Simulation summary

| Compound | Space group | System | Method | Work function [eV] |
|---|---|---|---|---|
| AuPdPt4 (110) surface | P4/mmm | 7.9-Å-thick slab | r2SCAN meta-GGA | 5.55 |